When the surface reaction CHCHCCH_ads → CHCCHC_ads + H_ads on single-crystal Ru(10-11) is calculated with r²SCAN+rVV10//rev-vdW-DF2 (remark: the same calculation in rev-vdW-DF2 missed its lab check), the activation barrier from the adsorbed reactant is 0.50 eV.
We ran rev-vdW-DF2 on the reaction Mo(CH2CHCH2)Cp(CO)2* → Mo(cyclo[CCHCHCHCH])(CH2CHCH2)(CO)2* + H* on Mo(321) (remark: this method missed its lab check; a lower path, on which other bonds change too, may exist; the barrier may be far too high, as the path may not begin at the reactant's lowest pose) and found that its activation barrier from the adsorbed reactant is 2.18 eV and its energy of the transition state relative to the gas-phase reactant is -3.50 eV.